DFT results

Calculations on a (10-10) film of Y6GaAs2 (about 14 Å thick (on the ordered crystal's own axes), with La for the outermost Y) with SG4 yield an average DOS within approximately ±0.2 eV of the Fermi level of 1.363 states/eV per atom.
With r2SCAN meta-GGA, we obtain for yttrium replacing zirconium in Al3 Pd1 Zr2 in R$\bar{3}$m (substituted fraction x = 1/8) an average DOS within approximately ±0.4 eV of the Fermi level of 0.788 states/eV per atom.
With r2SCAN+D3(BJ)-ATM, we obtain for Ba4 Cl4 Si1 in C2/m (remark: doubtful) a reciprocal of the direction-averaged inverse hole effective mass of 0.932 m_e.
Calculations on a neutral Pt-on-Pd antisite (site 1 of 7) in PtPd14Cu in Amm2 (48-atom cell, from the pure elements) with DFT (PBEsol) yield a formation energy of -0.14 eV.
Calculations on cadmium replacing indium (site 1 of 2) in In1 O3 Sc1 in R3 (substituted fraction x = 1/8) with DFT (PBEsol) yield a calculated largest energy gap near the Fermi level of 2.636 eV and a calculated energy gap between occupied and unoccupied states of 0.000 eV.
Calculations on Pd substituting for Au (next to 6 Al) in Sr2Au5Al5 in Pmmm (1 in 10) with r2SCAN+SOC yield an average DOS within approximately ±0.4 eV of the Fermi level of 0.377 states/eV per atom.
With DFT (PBEsol), we obtain for sodium replacing hafnium (6-fold site) in Hf3 Si2 in P4/mbm (substituted fraction x = 1/18) an average DOS within approximately ±0.4 eV of the Fermi level of 0.621 states/eV per atom.
Calculations on SrCaNb2O6 in I-42m with DFT (PBEsol) yield an average DOS within approximately ±0.2 eV of the Fermi level of 0.281 states/eV per atom.
Calculations on As1 Be1 Cs4 P1 in R3m with PBE0+SOC yield a bulk elastic modulus of 14 GPa.
With PET-OMat-S (machine-learned potential), we obtain for Co4Ni in I4/m a heat of formation of 0.01 eV/atom.
Calculations on MoMnNi14 in P4/mmm with DFT (PBEsol) yield an average DOS within approximately ±0.4 eV of the Fermi level of 1.490 states/eV per atom, a spin polarization near the Fermi level of -17.26 % and a largest atomic spin magnetic moment of 2.977 μ_B.
With DFT (PBEsol), we obtain for the (110) surface of Zr4AgZn in P4/mmm (9.2 Å film) a work function Φ of 4.09 eV.
Calculations on the (110) surface plane of Fe3 Pd1 Pt2 in P4/mmm (t$_{film}$ = 7.6 Å) with HISS yield an average DOS within approximately ±0.2 eV of the Fermi level of 0.269 states/eV per atom, a spin polarization near the Fermi level of -34.22 % and a largest atomic spin magnetic moment of 3.568 μ_B.
Calculations on neutral argon at an interstitial site in Cl2 Cs1 in I4/mmm (Cl-rich case, periodic cell with 30 atoms) with HSE06 hybrid DFT yield a formation energy of 0.10 eV.
With AM05, we obtain for iodine replacing selenium in Cu2 Mg1 Se4 Sn1 in P$\bar{4}$2m (doped with 12.5% iodine) an average DOS within approximately ±0.4 eV of the Fermi level of 0.195 states/eV per atom.
Calculations on Pb substituting for Si in SiSTe in P-1 (1 in 12) with rev-vdW-DF2 yield a ΔE$_{sub}$ of 0.97 eV.